Task: estimate the DFT (LDA) result for InAl2PAs2 (space group Imm2).
Answer: directionally averaged hole effective mass (harmonic mean) 0.217 m_e

Task: estimate the DFT (LDA) result for Cd1 Mg1 O6 Sn2 (space group R3, No. 146).
Answer: me* 0.23 m_e